NaPt3AlGe (Imm2) by r2SCAN => E_form -0.70 eV/atom
CsBaH3 (P4/mbm) by r2SCAN+rVV10 => E_form -0.42 eV/atom
LiWO3(OH)·H2O (P1) by r2SCAN+rVV10 => E_form -1.76 eV/atom
TiBeSi (P4/nmm) by r2SCAN => E_form -0.51 eV/atom
KZn2As2 (P-3m1) by r2SCAN+rVV10 => E_form -0.39 eV/atom
Li2CaGeO4 (I-42m) by r2SCAN => E_form -2.45 eV/atom
BiSbSe2S (P3m1) by r2SCAN+D4 => E_form -0.32 eV/atom
Li4SrTeS2 (R-3m) by HSE06 => E_form -1.53 eV/atom
TlSbS2 (Pm) by rev-vdW-DF2 => E_form -0.34 eV/atom
WReTe2 (P-6) by r2SCAN+rVV10 => E_form -0.05 eV/atom
Ti5C3O2 (R-3m) by r2SCAN+rVV10 => E_form -1.81 eV/atom
WOCl3 (Immm) by r2SCAN => E_form -1.43 eV/atom [experimental value: WOCl3 (phase not stated): formation enthalpy -1.439 eV/atom (single crystal)]
KOCN (Pbcm) by r2SCAN => E_form -1.08 eV/atom
CaNbO3 (Imma) by r2SCAN => E_form -3.04 eV/atom
Cu5Sn (R32) by PBE => E_form 0.03 eV/atom
CaMgCd2 (Fm-3m) by r2SCAN => E_form -0.28 eV/atom
Si4OCl4 (Amm2) by r2SCAN+D4 => E_form -1.11 eV/atom
Ge2SiH (P-1) by r2SCAN+rVV10 => E_form 0.03 eV/atom
Cs2SbAs2 (C2/m) by r2SCAN+rVV10 => E_form -0.48 eV/atom
Tl4V2O7 (P-3m1) by r2SCAN+rVV10 => E_form -1.88 eV/atom
NaGaSe2 (I-42d) by r2SCAN+rVV10 => E_form -1.00 eV/atom
Na2YbCdSb2 (Pmc21) by r2SCAN+rVV10 => E_form -0.72 eV/atom
KAgV2O6 (C2/c) by r2SCAN+rVV10 => E_form -2.23 eV/atom
LaEu3Pd4 (Im-3m) by r2SCAN => E_form -0.71 eV/atom